Computed values

* ReWSe2Te2 [P3m1]: r²SCAN+rVV10 wavenumber of the lowest-lying optical phonon at the Brillouin zone centre (negative if imaginary) 21.50 cm⁻¹
* BiInS$_{3}$ [#11], +1.6% equibiaxial strain in (010), other strain components zero: PBEsol wavenumber of the lowest-lying optical phonon at the Brillouin zone centre (negative if imaginary) 41.15 cm⁻¹, average high-frequency dielectric constant 9.969, direction-averaged n(0) 3.157
* Cd2Mg5Te7 [R3m]: r2SCAN wavenumber of the lowest-lying optical phonon at the Brillouin zone centre (negative if imaginary) 17.94 cm⁻¹
* Sc$_{4}$PdNi$_{2}$Cu [#166], sheared by +4.5% between the [0001] and [1-100] axes: r2SCAN wavenumber of the lowest-lying optical phonon at the Brillouin zone centre (negative if imaginary) 68.20 cm⁻¹
* MgYAu2Ga2 [P-3m1]: PET-OMat-S (machine-learned potential) wavenumber of the lowest-lying optical phonon at the Brillouin zone centre (negative if imaginary) 24.25 cm⁻¹
* LuGe2TaO8 [I-4]: r2SCAN wavenumber of the lowest-lying optical phonon at the Brillouin zone centre (negative if imaginary) 138.0 cm⁻¹, lattice thermal conductivity at room temperature, averaged over x, y and z 8.508 W/m·K, κ$_{ph}$(300 K) perpendicular to the c axis 9.635 W/m·K, isotopically pure lattice thermal conductivity κ$_{pure}$ at room temperature, averaged over x, y and z 8.554 W/m·K
* W$_{8}$NbMo [#2], (001)-plane biaxial strain: -3%: PBEsol wavenumber of the lowest-lying optical phonon at the Brillouin zone centre (negative if imaginary) 139.0 cm⁻¹
* LuTaC$_{2}$ [#166]: HSE06 wavenumber of the lowest-lying optical phonon at the Brillouin zone centre (negative if imaginary) 113.2 cm⁻¹
* Au$_{6}$Pd [#123]: HSE06 wavenumber of the lowest-lying optical phonon at the Brillouin zone centre (negative if imaginary) 56.35 cm⁻¹
* Cd$_{3}$ZnSe$_{2}$Te$_{2}$ [#156]: r2SCAN wavenumber of the lowest-lying optical phonon at the Brillouin zone centre (negative if imaginary) 27.14 cm⁻¹, lattice thermal conductivity at room temperature, averaged over x, y and z 5.056 W/m·K, κ$_{ph}$(300 K) perpendicular to the c axis 5.274 W/m·K, lattice thermal conductivity parallel to c (300 K) 4.621 W/m·K, isotopically pure lattice thermal conductivity κ$_{pure}$ at room temperature, averaged over x, y and z 5.153 W/m·K
* TiPd$_{7}$ [#225]: PBEsol wavenumber of the lowest-lying optical phonon at the Brillouin zone centre (negative if imaginary) 41.68 cm⁻¹
* RbScGeBr$_{6}$ [#149]: PBEsol wavenumber of the lowest-lying optical phonon at the Brillouin zone centre (negative if imaginary) 21.50 cm⁻¹, average high-frequency dielectric constant 3.775, direction-averaged n(0) 1.943, birefringence (n$_{e}$ − n$_{o}$) -0.323
* Cu$_{2}$ZnZrSe$_{4}$ [#121]: r2SCAN wavenumber of the lowest-lying optical phonon at the Brillouin zone centre (negative if imaginary) 52.62 cm⁻¹
* TaZrMo$_{2}$P$_{4}$ [#38]: PBEsol wavenumber of the lowest-lying optical phonon at the Brillouin zone centre (negative if imaginary) 112.9 cm⁻¹, electron-phonon coupling strength λ 0.175, average distance an electron travels between collisions at room temperature 10.44 nm
* La3FeBi [R3m], +2% biaxial strain in the (0001) plane: PBEsol wavenumber of the lowest-lying optical phonon at the Brillouin zone centre (negative if imaginary) -63.46 cm⁻¹
* ZrCu$_{2}$Ni$_{2}$Ga [#44], (001)-plane biaxial strain: -1%: r2SCAN wavenumber of the lowest-lying optical phonon at the Brillouin zone centre (negative if imaginary) 74.87 cm⁻¹
* Ti$_{7}$In [#225]: PET-MAD-S 1.6 (machine-learned potential) wavenumber of the lowest-lying optical phonon at the Brillouin zone centre (negative if imaginary) 109.3 cm⁻¹
* Ag$_{2}$ZnSiS$_{4}$ [#82]: HSE06 wavenumber of the lowest-lying optical phonon at the Brillouin zone centre (negative if imaginary) 37.81 cm⁻¹
* W$_{2}$CuCS$_{2}$ [#156]: PBEsol wavenumber of the lowest-lying optical phonon at the Brillouin zone centre (negative if imaginary) 79.95 cm⁻¹
* NaAlPH [P63mc]: CAM-B3LYP wavenumber of the lowest-lying optical phonon at the Brillouin zone centre (negative if imaginary) 76.83 cm⁻¹
* PbZn$_{3}$S$_{4}$ [#215]: PBEsol wavenumber of the lowest-lying optical phonon at the Brillouin zone centre (negative if imaginary) 53.57 cm⁻¹, average high-frequency dielectric constant 7.069, direction-averaged n(0) 2.659, birefringence (n$_{e}$ − n$_{o}$) 0.000
* Mn$_{2}$RuC$_{6}$As$_{6}$ [#162]: r2SCAN wavenumber of the lowest-lying optical phonon at the Brillouin zone centre (negative if imaginary) 28.91 cm⁻¹
* MoRhAl [I4mm]: HSE06 wavenumber of the lowest-lying optical phonon at the Brillouin zone centre (negative if imaginary) 170.8 cm⁻¹
* spinel cadmium indate [#227], uniaxial ε_[001] = +1%, ε$_{⊥}$ = 0: r2SCAN wavenumber of the lowest-lying optical phonon at the Brillouin zone centre (negative if imaginary) 86.86 cm⁻¹
* Mo$_{5}$W$_{4}$ [#164]: PET-MAD-S 1.6 (machine-learned potential) wavenumber of the lowest-lying optical phonon at the Brillouin zone centre (negative if imaginary) 98.22 cm⁻¹
* Ir4As4Se3S [R3]: PBEsol wavenumber of the lowest-lying optical phonon at the Brillouin zone centre (negative if imaginary) 117.8 cm⁻¹, average high-frequency dielectric constant 16.72, direction-averaged n(0) 4.089
* TiNbMn4 [F-43m]: SevenNet-0 (machine-learned potential) wavenumber of the lowest-lying optical phonon at the Brillouin zone centre (negative if imaginary) 79.26 cm⁻¹
* Pt$_{2}$Cu$_{5}$Ni [#139], (100)-plane biaxial strain: -1%: PBEsol wavenumber of the lowest-lying optical phonon at the Brillouin zone centre (negative if imaginary) 67.56 cm⁻¹
* SnSi$_{2}$ [#141], (001)-plane biaxial strain: -0.75%: PBEsol wavenumber of the lowest-lying optical phonon at the Brillouin zone centre (negative if imaginary) 66.26 cm⁻¹, lattice thermal conductivity at room temperature, averaged over x, y and z 37.72 W/m·K, κ$_{ph}$(300 K) perpendicular to the c axis 42.62 W/m·K, lattice thermal conductivity parallel to c (300 K) 27.93 W/m·K, isotopically pure lattice thermal conductivity κ$_{pure}$ at room temperature, averaged over x, y and z 42.16 W/m·K
* CsTlCu$_{2}$Br$_{3}$Cl [#1], (001)-plane biaxial strain: -1.2%: r2SCAN wavenumber of the lowest-lying optical phonon at the Brillouin zone centre (negative if imaginary) 19.15 cm⁻¹, average high-frequency dielectric constant 3.456, direction-averaged n(0) 1.859
* CrB-type CaSi [Cmcm]: r2SCAN wavenumber of the lowest-lying optical phonon at the Brillouin zone centre (negative if imaginary) 151.5 cm⁻¹, electron-phonon coupling strength λ 0.239, average distance an electron travels between collisions at room temperature 9.478 nm
* MoPd$_{2}$Au$_{2}$ [#164]: SevenNet-l3i5 (machine-learned potential) wavenumber of the lowest-lying optical phonon at the Brillouin zone centre (negative if imaginary) 23.05 cm⁻¹